We ran optB88-vdW//r2SCAN+rVV10 on the reaction O-H* + HfCl4 → O-HfCl3* + HCl at a full inhibitor layer of isopropanol (bound by iPrOH + OH* → C3H7O* + H2O; 5.0 per nm²) on amorphous HfO2 with 6.7 OH/nm² (simulation cell cross-section 1.19 nm²) (remark: not checked against measurements; includes a rearrangement of the surface; one patch of a glass that a learned potential made; other bonds change too) and found that its reaction energy from the separated reactants to the adsorbed products is -0.86 eV and its reaction energy from the separated reactants to the separated products is -0.48 eV.
We ran transition-state theory on optB88-vdW//r2SCAN+rVV10 on WOCl4 adsorbed on a full inhibitor layer of butanethiol (bound by BuSH → C4H9S* + ½ H2; 5.6 per nm²), less one molecule per cell, on clean (100) surface of TiN (A = 1.78 nm², P = 10 Pa) (remark: not checked against measurements; it binds more strongly between the inhibitors; rates may be too high at low temperature; the adsorbed precursor is ionized, so this holds only at about one per cell; the reference layer relaxed to a lower form; with estimated vibrations) and found that its log10 of the equilibrium fractional coverage by the intact molecule at 400 °C, ignoring reactions is -5.9.
We ran transition-state theory on HSE06-D3(BJ)//r2SCAN+rVV10 on the reaction O-H* + NiCp2 → O-Ni(C5H5)* + CpH (NiCp2 = bis(cyclopentadienyl)nickel) on SiOCH model surface of methylated a-SiO2 (2.8 Si-CH3/nm², 1.4 OH/nm²) (A = 1.45 nm², P = 10 Pa) (remark: not checked against measurements; one patch of a glass that a learned potential made; the slab may have a lower form) and found that its activation energy from the local Arrhenius slope for gaseous product desorption at 250 °C is 0.47 eV and its log10 of the rate coefficient for desorption of the gaseous product in s⁻¹ at 250 °C is 12.3.